Compound  Case  Functional  Remark  Result
amorphous GaZnO_x (Ga/Zn = 1/5)  O atom (bonded to 2 Ga and 1 Zn at 1.83 to 2.02 Å), defect-free, quenched sample 4  r2SCAN  such values missed their lab check; a learned potential made the glass; the sign means little, as η is near 1  ¹⁷O quadrupolar coupling constant C_Q -4.66 MHz; EFG tensor asymmetry 0.95
XeF2 on the fluorinated anatase TiO2(101) surface, terminal F 5.2 nm⁻², bridging F 5.2 nm⁻²  coverage 0.86 per nm², intact  r2SCAN+rVV10  -  adsorbate charge state from Bader charge analysis (net charge, electron gain negative) 0.01 e; adsorption-induced vacuum level shift -0.09 eV
(0001)-oriented wurtzite Zn0.67Mg0.33O between shorted (110)-oriented tantalum electrodes  8 cation planes thick, ordered alloy with zigzag chains of the rarer cation, bcc Ta strained to fit the film, single domain  r2SCAN+rVV10  not checked against measurements; an interface reacted; carriers spilled into the film in r2SCAN+rVV10, so barriers and fields reflect a pinned band edge, not the interface  ratio of the out-of-plane polarization in the middle of the film to that of the bulk 100 %
bixbyite In2O3  sodium atom occupying an indium lattice site (Na_{In}), C2-symmetric In site, charge -2, no free-carrier scattering, 1e20 defects/cm³  PBEsol (partly with r2SCAN force constants) + T-matrix and Boltzmann transport  the same calculation in r2SCAN missed its lab check on dopants that give free carriers; the change in the bonds probably reaches beyond the atoms calculated  phonon thermal conductivity at 300 K with the defect's mass mismatch but unchanged force constants 12.3 W/mK
otherwise H-covered Si(110)  reaction SnCl4(g) → SnCl3* + Cl* (dissociative adsorption) at two top atoms that face each other across a trough (bare Si and bare Si), 1.25 nm² cell  r2SCAN+rVV10  -  ΔZPE of reaction (separated reactants → product) 0.04 eV
bare zinc-blende ZnS(110)  etch step XeF2(g) → F (on 1 Zn) + XeF (on 1 S) (XeF2 breaking its Xe-F bond), 1.22 nm² cell  rev-vdW-DF2//r2SCAN+rVV10  not checked against measurements  activation energy Ea, referenced to the adsorbed state 0.36 eV; transition state energy with respect to the separated reactants -0.16 eV; Ea,rev 0.34 eV
monoclinic HfO2  tin-lithium pair (Sn_{Hf}–Li_{i}), net spin 1 μB at charge 0 and 0 μB at charge -1, in a metastable form at charge 0  r2SCAN  one charge is never the lowest (negative U); the host also self-traps holes; such barriers missed their lab check, and real ones can be far lower  classical hole-capture energy barrier from the crossing of the configuration-coordinate curves, initial charge -1 1.32 eV; hole capture barrier from Marcus theory (initial charge state -1) 1.20 eV
elementary step CH3OH* → CH3* + OH* over Mo(321) in the presence of 1.2 preadsorbed C6H6 species per nm²  1.67 nm² cell  harmonic transition-state theory on RPBE//rev-vdW-DF2  -  200 °C forward rate constant, log10(k/s⁻¹) 6.3; 300 °C forward rate constant, log10(k/s⁻¹) 7.7; 400 °C forward rate constant, log10(k/s⁻¹) 8.6; log₁₀(k_−1/s⁻¹), reverse step, per site with θ = 1 for each reacting adsorbate, T = 300 °C -11.6
pristine Ru(0001) slab  band of the rock of CH3 bonded to Si (the higher in wavenumber of 2 such; one mode per cell) at the reacting site after the step SiMe3* → SiMe2* + Me* (earlier: SiMe3(NMe2) dissociates at its bond to NMe2), 1.0 nm² cell  rev-vdW-DF2  not checked against measurements; the product may have lower forms  integrated IR absorption intensity per cell, polarised along the surface normal 14 km/mol
amorphous In-Ga-Zn oxide (In:Ga:Zn = 1:3:6)  In atom (with a share of the trapped electrons; neighbours O at 2.13, 2.17, 2.27 and 2.36 Å; nearest metal Zn at 2.61 Å; 5.11 Å from the defect) at an O vacancy holding one H (charge -1; as H on metal; the missing O was bonded to 1 Ga and 2 Zn; nearest metals Ga at 1.8 Å, Zn at 1.9 Å, Zn at 2.5 Å, Ga at 2.9 Å and Zn at 3.4 Å)  LAK ΔSCF on r2SCAN geometries  not checked against measurements; a learned potential made the glass; it may ionize in a larger cell; metals trap two of the electrons, and in HSE06 such forms are almost never as stable as charge +1; without the cell's charged background, about 0.2 eV higher per unit of positive charge  EB(In 3d) − ⟨EB(In 3d, defect-free film)⟩ -1.02 eV
wurtzite BeO  hydrogen interstitial defect (H_{i}), charge -1  HSE06 (partly with r2SCAN force constants) + T-matrix  not checked against measurements; the defect's scattering is probably a little low; a charged defect's resonance can depend on the cell's size  lowest resonance frequency of phonon scattering from scattering phase shifts, sharp and broad resonances alike 9.6 THz
unpassivated (10-10) face of wurtzite ZnO  ordered monolayer of the phosphonic acid C11H23O3P (R-PO(OH)2 → RPO3H* + H*, R = undec-10-enyl, H* on a surface anion), 3.98 molecules per nm², 2 per cell  rev-vdW-DF2  this kind of calculation missed its lab check; such changes were mostly too negative; a proton has passed between the heads, so the equation gives their average form  coating-induced work function change Δφ from the vacuum level shift under flat-band conditions 0.09 eV